First-principles data

GGA-PBEsol gives Ni diffusion along the Σ3 (111)[1-10] symmetric tilt grain boundary in fcc Al (remark: the same calculation in r2SCAN missed its lab check) an E_seg relative to the most stable bulk Al site (negative = bound) of 0.00 eV.